First-principles data

Within DFT-HSE06, SrScSi4N7 in #186 is found to have a calculated minimum vertical gap between the valence and conduction bands of 4.47 eV. Within DFT-HSE06, SrMg3SiN4 in #88 is found to have a calculated minimum vertical gap between the valence and conduction bands of 4.15 eV, a calculated band gap with SOC of 3.80 eV, a density of 3.63 g/cm³ and a ΔE vs. competing phases of -46 meV atom⁻¹. When it is measured, the optical gap is 3.9 eV (tetragonal, UCr4C4-type).